intermetallic TiTaNb₂Mo (space group P2₁/m, #11) / r²SCAN (remark: metallic, and in good metals electrons carry most of the heat) / K/G 2.96 / compressional wave velocity 5.21 km s⁻¹ / shear wave velocity 2.51 km s⁻¹ / mean sound speed 2.82 km s⁻¹ / Debye temperature 325 K / minimum lattice thermal conductivity 0.85 W/(m·K)
intermetallic Ti₄FeIr₃ (space group I4/mmm, #139) / r²SCAN / magnitude of ms(Fe) with SOC 2.31 Bohr magnetons
CsTiGeI₆ (space group C2, #5) / r²SCAN+U+rVV10 / average volume per atom 45.8 Å^3/atom
intermetallic Ca₈RhZn₂ (space group C2/m, #12) / r²SCAN / average volume of calcium atoms by Bader partitioning 19.3 Å3 / average volume of rhodium atoms by Bader partitioning 63.5 Å3 / average volume of zinc atoms by Bader partitioning 58.3 Å3